AlTiAu$_2$ (Fm-3m, no. 225) by DFT-r2SCAN (remark: not checked against measurements; the lattice has imaginary phonons at 295 K in one or more functionals) => share of the projected density of states at the Fermi level (Au p orbitals) 3 %, share of the projected density of states at the Fermi level (Au d orbitals) 10 %